Task: estimate the r²SCAN result for ZrNiAl₅ (space group P4/mmm, #123).
Answer: mean Bader atomic volume of zirconium 16.0 Å³, mean Bader atomic volume of nickel 28.5 Å³ and mean Bader atomic volume of aluminum 13.6 Å³

Q: What does r²SCAN give for Ti₃Pt₄ (space group R-3, #148)?
A: The mean Bader atomic volume of titanium is 9.2 Å³ and the mean Bader atomic volume of platinum is 20.6 Å³.

Task: estimate the r²SCAN result for BaPbTeO₆ (space group P312, #149).
Answer: mean Bader atomic volume of barium 26.5 Å³, mean Bader atomic volume of lead 14.3 Å³, mean Bader atomic volume of tellurium 8.7 Å³ and mean Bader atomic volume of oxygen 16.6 Å³

Q: What does r²SCAN give for Sr₂Rh₃PdAs₄ (space group P-4m2, #115)?
A: The mean Bader atomic volume of strontium is 17.5 Å³, the mean Bader atomic volume of rhodium is 19.5 Å³, the mean Bader atomic volume of palladium is 19.2 Å³ and the mean Bader atomic volume of arsenic is 19.5 Å³.